Calculated properties

compound & space group & system & theory & remark & result \\
\hline
trigonal In3Se2S & P3m1, No. 156 & P(Se) (site 1 of 4), substituted fraction x = 1/12 & r2SCAN+D3(BJ) & - & cell spin magnetic moment 1 Bohr magnetons; largest single-site spin moment (m_max) 0.272 Bohr magnetons \\
Ni2SiO4 & Fd-3m & C substituting for O, 12.5% C & PBEsol+U+SOC & - & cell spin magnetic moment 5.984 Bohr magnetons; largest single-site spin moment (m_max) 1.755 Bohr magnetons; largest absolute orbital contribution to an atom's magnetic moment 0.189 Bohr magnetons \\
orthorhombic YVO3 & - & As(O) (4-fold site), substituted fraction x = 1/24 & r2SCAN+D3(BJ) & - & cell spin magnetic moment 15 Bohr magnetons; largest single-site spin moment (m_max) 1.602 Bohr magnetons \\
hexagonal Hg3AsS4Br & P6_3mc, No. 186 & Tl(Hg), substituted fraction x = 1/12 & PBEsol & doubtful & cell spin magnetic moment 0.333 Bohr magnetons; largest single-site spin moment (m_max) 0.069 Bohr magnetons \\
21R-SiC & - & Bi(Si) (site 2 of 7), Bi doping level: 14.3% & PBEsol+SOC & - & cell spin magnetic moment 0.987 Bohr magnetons; largest single-site spin moment (m_max) 0.345 Bohr magnetons; largest absolute orbital contribution to an atom's magnetic moment 0.001 Bohr magnetons \\
triclinic SnTiO3 & P-1, No. 2 & Bi(Sn), substituted fraction x = 1/6 & r2SCAN+rVV10 & - & cell spin magnetic moment 1 Bohr magnetons; largest single-site spin moment (m_max) 0.417 Bohr magnetons \\
monoclinic MgLa2HfO6 & P2_1/c, No. 14 & N(O) (site 3 of 3), N doping level: 8.33% & LDA & - & cell spin magnetic moment 1 Bohr magnetons; largest single-site spin moment (m_max) 0.481 Bohr magnetons \\
3R β-CuCNS & R3m, No. 160 & Te(N), substituted fraction x = 1/13 & mTASK & - & cell spin magnetic moment 1 Bohr magnetons; largest single-site spin moment (m_max) 0.466 Bohr magnetons \\
2H-BaNiO3 & P63/mmc & Mo substituting for Ni, 25% Mo & mTASK & - & cell spin magnetic moment 1.996 Bohr magnetons; largest single-site spin moment (m_max) 1.595 Bohr magnetons \\
triclinic FeGe5N6O3 & P1, No. 1 & closely spaced impurity pair & PBEsol & - & cell spin magnetic moment 8 Bohr magnetons; largest single-site spin moment (m_max) 2.920 Bohr magnetons; energy change ΔE on forming the pair from isolated defects -0.398 eV \\
tetragonal Sc3Co2Ga & P4/mmm, No. 123 & Sc(Ga)^{0}, supercell size: 24 atoms & PBEsol & doubtful & cell spin magnetic moment 2.991 Bohr magnetons \\
ZnFePO5 & P-1 & neutral O vacancy (site 4 of 5), 32-atom cell & GAM & - & cell spin magnetic moment 0.000 Bohr magnetons; largest single-site spin moment (m_max) 3.949 Bohr magnetons \\
NiTcBr6 & P-31m & neutral Br interstitial, 24-atom cell & rev-vdW-DF2 & - & cell spin magnetic moment 2 Bohr magnetons \\
Ta2O5 & Cmmm & Mo substituting for Ta, 25% Mo & optB88-vdW & - & cell spin magnetic moment 0.920 Bohr magnetons; largest single-site spin moment (m_max) 0.678 Bohr magnetons \\
Ti2Fe2Rh2GaAl & P-4m2 & neutral Ti-on-Fe antisite, 32-atom cell & GAM & doubtful: the moment doesn't fit the electron count, so bands are partly filled on this k-mesh & cell spin magnetic moment 2.222 Bohr magnetons; largest single-site spin moment (m_max) 0.862 Bohr magnetons \\
wurtz-stannite MgCu2SiS4 & - & Ta(Mg), substituted fraction x = 1/4 & TASK & - & cell spin magnetic moment 1 Bohr magnetons; largest single-site spin moment (m_max) 0.730 Bohr magnetons \\